Q: What does r2SCAN give for ScAg3Zn2 (P63/mmc)?
A: The stiffness coefficient c11 is 154 GPa, the stiffness coefficient c12 is 92.6 GPa, the stiffness coefficient c13 is 61.4 GPa, the stiffness coefficient c33 is 120 GPa and the stiffness coefficient c44 is 24.8 GPa.

Q: What does r2SCAN give for Ag3Mg2RuO6 (C2/m)?
A: The CBM effective mass is 2.20 mₑ.

Task: estimate the r2SCAN result for Ni2MnGe (Cmcm).
Answer: interband ε_2 averaged over 800–2500 nm 28

Task: estimate the r2SCAN result for Sc8Fe2Zn (Imm2).
Answer: resistivity × MFP, worst axis 66.1 ×10⁻¹⁶ Ω m²